Formula; Case; Theory; Remark; Average O-Al distance in the surface bonds [Å]; Average Bader partial charge of the largest surface-bound fragment of a molecule [e]; Δμ_z of the cell relative to the uninhibited surface, with z along the outward normal and positive meaning positive end outward [e Å]
amorphous Al2O3 with 7.2 OH per nm²; inhibitor layer of butyltrihydroxysilane (bound by Si(nBu)(OH)3 + OH* → SiC4H11O3* + H2O), 1.11 nm² cell, 0.9 molecules per nm²; r2SCAN+rVV10; "one patch of a glass that a learned potential made; sensitive to the site; the slab has a lower form"; 1.73; -0.90; 0.03